Simulation summary

Li4Pa3S8 (space group C2) | HSE06 | computed minimum direct band gap 1.96 eV
N4 Na2 Np1 Ta1 (space group P2/m, no. 10) | r²SCAN | m_h* along b 1.2 m₀ | hole effective mass along [001] 6.9 m₀
Ti2VCo (space group Fm-3m) | r²SCAN | magnetization 0.37 T | spin polarization P at the Fermi energy -76 %
Al2 Au2 Mg1 Sc1 (space group P-3m1, no. 164) | r²SCAN | L* value 76 | CIELAB a* 4 | CIELAB b* 2 | CIELAB chroma 4
Cl8 Fe3 Li1 (space group C2/m, no. 12) | HSE06 | maximum absolute site-projected moment within Fe spheres 4.11 μB | maximum absolute site-projected moment within Cl spheres 0.15 μB
Al1 Fr2 Li1 P2 (space group Ibam, no. 72) | r²SCAN+rVV10 shifted to the HSE06 gap | static index of refraction (electronic only) 2.60 | high-frequency dielectric constant 6.79 | index of refraction n for 589 nm light 2.99 | birefringence in the long-wavelength limit 0.082 | 589 nm birefringence 0.171 | energy at which direct absorption first reaches 1 per micrometre 2.23 eV
YZrZn10 (space group Pmmm) | r²SCAN | imaginary dielectric function ε_2 (interband only) at 0.5 eV 63 | imaginary dielectric function ε_2 (interband only) at 0.75 eV 31 | imaginary dielectric function ε_2 (interband only) at 1 eV 26 | imaginary dielectric function ε_2 (interband only) at 1.25 eV 25 | imaginary dielectric function ε_2 (interband only) at 1.5 eV 23 | imaginary dielectric function ε_2 (interband only) at 2 eV 21
Cu2 La3 S6 (space group I4/mmm, no. 139) | r²SCAN | computed VBM–CBM gap 0.00 eV
Al1 Au5 Cu1 (space group Cmcm, no. 63) | r²SCAN | PDOS(E_F) of copper 3d orbitals per eV per atom of Cu 0.098 | PDOS(E_F) of gold 5d orbitals per eV per atom of Au 0.077 | PDOS(E_F) of aluminum 3p orbitals per eV per atom of Al 0.36
Fe6 La1 Mo6 O36 Sr11 (space group P1, no. 1) | HSE06 | maximum absolute site-projected moment within Fe spheres 3.99 μB | maximum absolute site-projected moment within Mo spheres 0.90 μB | maximum absolute site-projected moment within O spheres 0.26 μB
CoPd4Cu (space group P4/mmm) | r²SCAN | bare conduction-electron plasma energy E_p 6.26 eV | minimum unscreened plasma energy over polarizations 5.10 eV | energy of the lowest-lying plasmon 7.89 eV | −Re(ε)/Im(ε) at a wavelength of 633 nm 0.80 | fraction of incident sunlight absorbed by an opaque specimen 28 % | visible light transmission (VLT) through a 10 nm film 24 %
Cr2 Mo1 O6 V1 (space group R3, no. 146) | r²SCAN+U | avg. Bader charge (Cr) 1.85 e | avg. Bader charge (V) 1.95 e | avg. Bader charge (Mo) 1.97 e | avg. Bader charge (O) -1.27 e
Cs2RbHoF6 (space group P21/c) | r²SCAN | nearest-neighbour Ho–F distance 2.16 Å | nearest-neighbour Rb–F distance 2.72 Å | nearest-neighbour Cs–F distance 3.01 Å
Bi3 Sb2 (space group Cm, no. 8) | r²SCAN+rVV10 | density of states at the Fermi energy 0.031 per eV per atom
SrIn2CrF8 (space group P-1) | r²SCAN+U | avg. spin mag. moment per Cr (own + induced) 4 μB
Ag1 Br4 Na1 Sr1 (space group Imma, no. 74) | r²SCAN+rVV10 shifted to the HSE06 gap | energy at which direct absorption first reaches 1 per micrometre 4.32 eV | computed offset of the absorption onset above the band gap 0.12 eV | energy at which direct absorption first reaches 10 per micrometre 5.39 eV | direct optical absorption coefficient α at λ = 589 nm 0.00 per μm | theoretical maximum power conversion efficiency of a 0.5 μm thick solar cell from direct absorption 0.0 %
Ba3Pd4In2 (space group C2/m) | r²SCAN | ⟨V_Bader⟩(Ba) 27.3 Å^3 | ⟨V_Bader⟩(Pd) 28.1 Å^3 | ⟨V_Bader⟩(In) 25.2 Å^3
Cu1 Pr1 S1 Se2 Sr1 (space group Cmcm, no. 63) | HSE06 (remark: 4f levels left out) | computed minimum direct band gap 2.17 eV
TlAuUSe3 (space group Cmcm) | r²SCAN+rVV10 | μ_Au -0.03 μB | μ_U 2.03 μB
Sc3 Y5 (space group Cmmm, no. 65) | r²SCAN | magnetization M 0.00 Bohr magnetons per atom
Cu1 O4 Ru1 (space group P21/c, no. 14) | HSE06 | maximum absolute site-projected moment within Ru spheres 1.44 μB | maximum absolute site-projected moment within Cu spheres 1.07 μB | maximum absolute site-projected moment within O spheres 0.21 μB
Cu2 V1 (space group I4/mmm, no. 139) | r²SCAN | volume per atom 12.3 Å^3/atom
Cu2 O6 Te1 Zn1 (space group C2/c, no. 15) | HSE06 | computed minimum direct band gap 3.20 eV | computed fundamental gap including spin–orbit effects 3.15 eV
HgC3NH4Cl2 (space group P-1, no. 2) | r²SCAN+rVV10 | single-crystal elastic constant C11 26.1 GPa | single-crystal elastic constant C12 7.3 GPa | single-crystal elastic constant C13 5.7 GPa | single-crystal elastic constant C22 22.1 GPa | single-crystal elastic constant C23 14.5 GPa | single-crystal elastic constant C33 31.9 GPa
C16H28N2O4 (space group P-1) | r²SCAN+rVV10 | electric field gradient (EFG) V_zz at nitrogen nuclei -9.51 ×10²¹ V/m² | asymmetry parameter of the electric field gradient at N 0.03 | magnitude of e²qQ/h at the N site 4.70 MHz | highest nuclear quadrupole resonance frequency of nitrogen 3.56 MHz
Ba1 F3 (space group P21/m, no. 11) | r²SCAN | modulus of elasticity in shear 21.5 GPa | E-modulus 56.4 GPa | Poisson's ratio 0.31 | density ρ 5.23 g cm⁻³ | K 45.5 GPa | universal anisotropy index A^U 2.7
C15H19ClN2OS (space group P-1, no. 2) | r²SCAN+rVV10 | formation energy -0.14 eV atom⁻¹
Fe1 In3 Y2 (space group P63/mmc, no. 194) | r²SCAN | volume per atom 23.0 Å^3/atom
Br6 Ce1 In1 Mg1 (space group P-31c, no. 163) | HSE06 | computed minimum direct band gap 3.84 eV
dimanganese phosphide (space group P4/nmm, no. 129) | r²SCAN | mean interband ε″ (800–2500 nm) 23
B2 Br8 Pb1 (space group C2/c, no. 15) | r²SCAN+rVV10 | nearest-neighbour B–Br distance 1.95 Å | nearest-neighbour Pb–Br distance 3.07 Å
In1 Se2 Zr1 (space group C2/m, no. 12) | r²SCAN+rVV10 | imaginary dielectric function ε_2 (interband only) at 0.5 eV 22 | imaginary dielectric function ε_2 (interband only) at 0.75 eV 12 | imaginary dielectric function ε_2 (interband only) at 1 eV 6.1 | imaginary dielectric function ε_2 (interband only) at 1.25 eV 4.3 | imaginary dielectric function ε_2 (interband only) at 1.5 eV 3.2 | imaginary dielectric function ε_2 (interband only) at 2 eV 11